Calculated properties

In₃Li₅O₄ (space group Pm) by TPSS => calculated band-gap energy 0.36 eV
ZnSO4 (space group F-43m), at 3 GPa by GLLB-SC => calculated band-gap energy 8.52 eV
cubic perovskite CsCdF₃, (001)-plane biaxial strain: +2% by GW (G0W0@PBE) => calculated band-gap energy 5.91 eV
ordered Mg₀.₁₂₅Zn₀.₈₇₅S (space group P3m1), (0001)-plane biaxial strain: +2% by HSE06@PBE => calculated band-gap energy 3.14 eV
GeSn3S5Se3 (space group Pm), +0.8% biaxial strain in the (001) plane by PBE+D3(BJ) => calculated band-gap energy 0.50 eV
AgAl3 (space group C2/m), -1.6% biaxial strain in the (001) plane by DFT (PBEsol) => calculated band-gap energy 0.00 eV
P₂TeO₈ (space group Pnnm), initially P21/c by PBE+D3(BJ) (remark: doubtful: the gap is so narrow that the bands may be crossed or inverted) => calculated band-gap energy 0.09 eV
HfOS (space group P2₁3), (001)-plane biaxial strain: -0.75% by DFT-LDA => calculated band-gap energy 2.57 eV
CaHBr (space group P6₃/mmc), at the lattice parameters of CaHI by GW (G0W0@PBE) => calculated band-gap energy 5.38 eV
YInN₂ (space group Cm) by DFT-LDA => calculated band-gap energy 1.15 eV
ordered Ta₀.₅Nb₀.₅P (space group R3̄m) by optB86b-vdW => calculated band-gap energy 0.00 eV
ScZnInO₄ (space group R3m), (0001)-plane biaxial strain: +1.5% by rev-vdW-DF2 => calculated band-gap energy 1.61 eV